Calculations on Li on Ga's site next to interstitial F in wurtzite GaN in P63mc (net spin 1 μB at charge -2 and 0 μB at charge -3) with DFT-HSE06 (remark: the pair isn't bound at some charges; such values missed their lab check) yield a relaxation energy (charge -2, from the geometry of charge -3) of 0.99 eV, a Huang Rhys factor (charge -2, from the geometry of charge -3) of 28, an effective phonon energy (charge -2, along the -2/-3 configuration coordinate) of 32 meV, a relaxation energy (charge -3, from the geometry of charge -2) of 1.06 eV, a Huang Rhys factor (charge -3, from the geometry of charge -2) of 27 and an effective phonon energy (charge -3, along the -2/-3 configuration coordinate) of 36 meV. With r2SCAN on r2SCAN+rVV10 geometries, we obtain for an unsupported (100) nanosheet comprising 8 cationic layers of t-Hf0.5Zr0.5O2 (P42/nmc) (indexed on a 3.6 × 3.6 × 5.2 Å cell, Hf and Zr in alternate planes, with 1 NH3 taken up on each face per 37 Å² cell) (remark: not checked against measurements) an energy of the crystal that it was cut from relative to the bulk monoclinic (P21/c) phase of 113.7 meV per cation. Calculations on a pair made of a substitutional Ti impurity at the Hf site and a substitutional P impurity at the Si site in hafnium orthosilicate in I41/amd, no. 141 (charge -3, spin 1, about C1 symmetry, nucleus: P with 3 O at 1.56 to 1.60 Å and 1 Si at 2.33 Å, part of the defect, 2.88 Å from the atom with the most spin) with DD-PBE0 on HSE06 geometries yield a net spin on the atom (in its Voronoi cell) of 0.011 electrons. With r2SCAN+rVV10//rev-vdW-DF2, we obtain for the surface reaction CHCHCHC* + O* ⟶ CCHCHC* + OH* on the Ir(100) slab (remark: the same calculation in rev-vdW-DF2 missed its lab check) an activation barrier from the separately adsorbed reactants of 0.75 eV. With DD-PBE0 on HSE06 geometries, we obtain for a silicon–oxygen divacancy in zirconium orthosilicate in I41/amd, no. 141 (charge -3, spin 1/2, about Cs symmetry, nucleus: Si with 4 O at 1.62 Å, 3.65 Å from the atom with the most spin) a net spin on the atom (in its Voronoi cell) of 0.004 electrons. Calculations on F on O's site in amorphous In-Zn oxide (In:Zn = 1:2) (at an O site originally bonded to Zn at 1.88 Å, Zn at 1.92 Å, Zn at 1.94 Å, Zn at 2.12 Å) with HSE06 (relaxed in HSE06) (remark: a learned potential made the glass; not checked against measurements; one site in one model) yield a Fermi level, counted upwards from the conduction band minimum, at which the ion takes two electrons and parts into a neutral O vacancy and a distant ion (charge +1) of 0.66 eV. Calculations on a Zn atom (bonded to 4 O; 3.89 Å from the defect) at an O vacancy (charge +2; the missing O was bonded to 1 In and 2 Ga; nearest metals Ga at 2.0 Å, In at 2.0 Å, Ga at 3.0 Å, Ga at 3.1 Å and Ga at 3.5 Å) in amorphous In-Ga-Zn oxide (In:Ga:Zn = 2:3:1) with HSE06 on r2SCAN geometries (remark: such values missed their lab check; a learned potential made the glass) yield a quadrupole coupling C_Q of ⁶⁷Zn of 24.9 MHz. With harmonic transition-state theory on RPBE//rev-vdW-DF2, we obtain for N2O(ads) → N2(ads) + O(ads) on Ru(0001) with 1.3 nm⁻² of preadsorbed 1,5-cyclooctadiene (1.59 nm² cell, cod: 1,5-cyclooctadiene) a log10 of the forward rate constant in s⁻¹ (200 °C) of 12.8, a log10 of the forward rate constant in s⁻¹ (300 °C) of 12.9, a log10 of the forward rate constant in s⁻¹ (400 °C) of 13.0, a log10 of the backward rate constant in s⁻¹ (300 °C, per site at unit coverages) of -14.1 and a log10 of the reaction probability per collision from the gas (300 °C, if the layer doesn't block it) of -2.3. Calculations on a surface Zr atom (bonded to H and 6 O; 1.2 Å below the adsorbate-free surface's top heavy atom) beside intact adsorbed Si2H6 on hydroxylated monoclinic ZrO2(-111), with 4.5 bridging OH per nm² (coverage 0.75 per nm²) with HSE06 ΔSCF on r2SCAN+rVV10 geometries (remark: its lab check passed, but had no case like this; its calibration, in a metal, may not carry over; a bond of the surface opens; less sure for a transition metal in a compound) yield a core-level Zr 3d5/2 binding energy (from the vacuum level of the adsorbate-free surface, calibrated to one measured line) of 186.16 eV. With PBEsol on r2SCAN+rVV10 geometries, we obtain for Sr5Ti4O13:La,Sc (RP structure, 2 La_Sr and 2 Sc_Ti per 2 f.u.) (lowest arrangement found, stress-free, space group P-1, the ideal Ruddlesden-Popper cell's axes a ≤ b) (remark: not checked against measurements) a mean Born effective charge of Ti along a of 6.64 e, a mean Born effective charge of Ti along b of 6.60 e, a mean Born effective charge of Ti along c of 5.90 e, a mean Born effective charge of Sc along a of 4.66 e, a mean Born effective charge of Sc along b of 4.65 e and a mean Born effective charge of Sc along c of 4.50 e. With HSE06-D3(BJ)//r2SCAN+rVV10, we obtain for the reaction SiH4(g) + NH2* → NH(SiH3)* + H2(g) (exchange with a surface group; the two bonds swap partners) at a surface Al atom on otherwise unpassivated AlN(10-10) surface (a neighbouring N bears H, 1.23 nm² cell) (remark: not checked against measurements; other bonds change too) a reaction energy (from the separated reactants to the separated products) of -0.95 eV, a reaction energy (from the separated reactants to the adsorbed products, before desorption) of -1.25 eV and a desorption energy of the gaseous product of 0.30 eV. Calculations on the reaction Ga-O-H* + SiH(NMe2)3 → Ga-O-SiH(NMe2)2* + HNMe2 (next cycle's ligand exchange; following O-H* + GaMe3 → O-GaMe2* + CH4 and then O-GaMe2* + H2O → O-GaMe(OH)* + CH4 and then O-GaMe(OH)* + H2O → O-Ga(OH)2* + CH4; the grafted Ga is bonded to one O and one OH of the surface) on SiO2(101) (α-cristobalite, 4.9 single silanols/nm²) (1.63 nm² cell) with r2SCAN+rVV10 (remark: the starting surface has a lower form) yield a highest occupied level of the slab (before the step, relative to vacuum) of -7.76 eV, a lowest unoccupied level of the slab (before the step, relative to vacuum) of -1.70 eV and a change in the cell's outward dipole (at the transition state, from the surface before the step) of 1.23 e Å. Calculations on (111) cleavage of ZnCu in Pm-3m, no. 221 (with a stepped cut in a cell of 4.13 × 7.15 Å) with RPBE on rescaled r2SCAN geometries (remark: not checked against measurements; may depend on the slab's thickness) yield a relaxed work of separation (both faces together, for the lowest structure found in r2SCAN) of 2.13 J/m². Calculations on the gas-phase dissociative electron attachment e⁻ + V(OH)(OEt)3 → V(OEt)3 + OH⁻ with ωB97M-V//ωB97X-D3(BJ) (remark: not checked against measurements) yield a thermochemical threshold energy at 0 K of 2.15 eV. Calculations on the recoil ejection of SiCl from the surface of Si0.5Ge0.5(100)-(2×1), with one H on each dimer atom, then modified (H replaced by Cl: 6.5 per nm²) (kick along the outward normal to the group SiCl as a whole, which has 3 Si-Ge bonds to the surface and whose Si lies 2.03 Å below the highest atom, 1.22 nm² cell at 0 K, one trajectory after a recoil of 7.543 eV) with r2SCAN molecular dynamics yield a largest displacement in the slab (as the SiCl comes clear) of 0.95 Å. Calculations on dissolved K in MoSi2 in I4/mmm (rich limits set by the pure elements or spontaneous vacancies, ignoring other compounds) with PBEsol on r2SCAN geometries (remark: the same calculation in r2SCAN missed its lab check; may not be converged with the cell's size; this route is in doubt) yield an equilibrium activation energy of diffusion by Si vacancies, from its most stable site (Mo-rich) of 1.99 eV and an equilibrium activation energy of diffusion by Si vacancies, from its most stable site (Si-rich) of 2.90 eV.